DFT results

r2SCAN+rVV10 gives the (001) face of CsInTi₂O₆ (P1̄) an ionization potential (IP) of 3.79 eV.
r2SCAN gives the (110) face of farringtonite Mg₃(PO₄)₂ an ionization potential (IP) of 7.22 eV.
r2SCAN+rVV10 gives the (100) face of Ba₂ZnN₂ (Ibam) an ionization potential (IP) of 1.63 eV.
r2SCAN gives the (101̄4) face of RaThN₂ (R3̄m) an ionization potential (IP) of 2.25 eV.
r2SCAN+rVV10 gives the (0001) face of alpha-quartz GeO₂ an ionization potential (IP) of 8.69 eV.
r2SCAN+rVV10 predicts that the (001) surface of Ba3BiBO3 (P-421m) has an ionization potential (IP) of 3.35 eV.
r2SCAN+rVV10 gives the (102̄) face of K₂Cd₂O₃ (P2₁/c) an ionization potential (IP) of 3.54 eV.
r2SCAN+rVV10 gives the (0001) face of CaYCuI₆ (P312) an ionization potential (IP) of 5.45 eV.
r2SCAN+rVV10 gives the (0001) surface of CuCdI3 (P-31m) an ionization potential (IP) of 5.68 eV.
r2SCAN+rVV10 gives the (010) surface of BaBe2Se3 (Cmcm) an ionization potential (IP) of 4.91 eV.
r2SCAN predicts that the (101̄4) face of calcite-type GaBO₃ has an ionization potential (IP) of 7.77 eV.
r2SCAN+rVV10 predicts that the (010) face of InAlS₃ (Cmc2₁) has an ionization potential (IP) of 7.16 eV.